DFT results

As measured, TiO2 (anatase, I41/amd) has an electron affinity of 3.9 eV. When the (110) facet of anatase (TiO2) (film thickness 8.0 Å) is calculated with DFT-PBE, the conduction band minimum below the vacuum level is 4.33 eV.

When the (100) surface of InGaP2 (space group Pmn21) (4.0 Å film) is calculated with PBEsol+D3(BJ), the conduction band minimum below the vacuum level is 3.76 eV.

In experiments on SnS2 (P-3m1), the electron affinity is 4.16 eV (single crystal, 300 K, slight surface contamination, possible band bending, XPS and IPES). When a nanosheet of 1T-SnS2 (4-layer) is calculated with DFT (LDA), the conduction band minimum below the vacuum level is 5.53 eV.

We ran DFT-PBE on the (010) facet of ZrS2 (space group P21/c) (film thickness 12.7 Å) and found that its conduction band minimum below the vacuum level is 3.35 eV.

When the (010) surface of ZnWO4 (space group P2/c) (11.6 Å film) is calculated with vdW-DF-cx, the conduction band minimum below the vacuum level is 4.23 eV.

We ran DFT-r2SCAN on a sheet of GeBiInSe4 and found that its conduction band minimum below the vacuum level is 4.97 eV.

We ran HSEsol on a nanosheet of InSbSe2Te (remark: doubtful) and found that its conduction band minimum below the vacuum level is 4.60 eV.

Experimentally, GaAs (F-43m) has an electron affinity of 4.07 eV (p-type). We ran SCAN on the (10-10) surface of wurtzite GaAs (space group P63mc) (13.7 Å film) and found that its conduction band minimum below the vacuum level is 3.96 eV.